Calculated properties

[r2SCAN] Mg5ZnO6 (space group #12): hole mass (at 32° from the normal to the ab plane) = 0.77 m_e, hole mass (along b) = 1.7 m_e, hole mass (at 32° from a) = 7.9 m_e
[r2SCAN+U+rVV10] Cs2CoCl4 (space group Pnma): hole mass (along b) = 8.0 m_e, hole mass (along a) = 10 m_e
[r2SCAN] RbRh3S5 (space group #12): hole mass (at 10° from the normal to the ab plane) = 1.6 m_e, hole mass (at 10° from a) = 2.8 m_e, hole mass (along b) = 4.1 m_e
[r2SCAN+rVV10] C10H8Br2Cl2CuN2 (space group #14): hole mass (along a) = 27 m_e
[r2SCAN+rVV10] C6H14N8O10S (space group #15): hole mass (along b) = 2.1 m_e, hole mass (along a) = 5.8 m_e
[r2SCAN] Cu2GeS3 (space group #36): hole mass (along c) = 0.95 m_e, hole mass (along b) = 1.3 m_e, hole mass (along a) = 2.0 m_e
[r2SCAN] CuInSb2S5 (space group Cmc21): hole mass (along a) = 0.52 m_e, hole mass (along c) = 1.4 m_e
[r2SCAN+U] Fe4OF6 (space group #137): hole mass (along c) = 40 m_e
[r2SCAN+rVV10] Rb2AuHCl6 (space group I4/mmm): hole mass (in the ab plane) = 11 m_e, hole mass (along c) = 0.37 m_e
[r2SCAN+rVV10] AgC2N2H4S (space group #2): hole mass (at 22° from the normal to the bc plane) = 0.80 m_e, hole mass (at 19° from b) = 1.4 m_e, hole mass (at 15° from [1−11]) = 6.2 m_e
[r2SCAN+U+rVV10] Rb2TlFeCl6 (space group #166): hole mass (in the ab plane) = 0.81 m_e, hole mass (along c) = 0.40 m_e
[r2SCAN+rVV10] C16H12Br2CuN8 (space group #2): hole mass (at 6° from b) = 3.9 m_e, hole mass (at 19° from c) = 23 m_e